DFT results

crystal & space group & theory & result \\
\hline
Ti2TaNb3 & P-1, no. 2 & r²SCAN & electron occupation of the 3d subshell per titanium atom 2.8; titanium 3d band centre (filled states only, Fermi level at zero) -1.22 eV; electron occupation of the 5d subshell per tantalum atom 4.0; tantalum 5d band centre (filled states only, Fermi level at zero) -1.68 eV; electron occupation of the 4d subshell per niobium atom 4.4; niobium 4d band centre (filled states only, Fermi level at zero) -1.63 eV \\
Rb3PuO4 & P2/c, no. 13 & r²SCAN+U & electron occupation of the 2p subshell per oxygen atom 4.9; occupied O 2p band centre relative to the VBM -2.10 eV \\
V10Ga6C & P-31m, no. 162 & r²SCAN & electron occupation of the 2p subshell per carbon atom 3.3; carbon 2p band centre (filled states only, Fermi level at zero) -4.08 eV \\
La4InGe & C2/c & r²SCAN & electron occupation of the 5d subshell per lanthanum atom 2.1; lanthanum 5d band centre (filled states only, Fermi level at zero) -1.28 eV; electron occupation of the 4f subshell per lanthanum atom 0.1; lanthanum 4f band centre (filled states only, Fermi level at zero) -0.95 eV; electron occupation of the 5s subshell per indium atom 1.2; indium 5s band centre (filled states only, Fermi level at zero) -5.22 eV \\